Computed values

crystal & space group & functional & result \\
\hline
F$_8$IrNa$_2$Pd & P$\bar{1}$ & DFT (r2SCAN) & μ_Ir 0.50 μ_B \\
YbYGe2O7 & C2 & DFT (r2SCAN) & μ_Yb 0.95 μ_B \\